Mo2AsP (P-6m2) / MACE-MPA-0 (machine-learned potential) / lowest Γ-point phonon frequency excluding acoustic modes (imaginary reported as negative): 142.5 cm^-1
AgKO (R3m) / MACE-MPA-0 (machine-learned potential) / lowest Γ-point phonon frequency excluding acoustic modes (imaginary reported as negative): 22.72 cm^-1